DFT results

| crystal | space group | case | theory | surface energy [J/m²] |
|---|---|---|---|---|
| Cu4Ni | R-3m | (10-11) slab, film thickness 4.3 Å | MACE-MPA-0 (machine-learned potential) | 1.6 |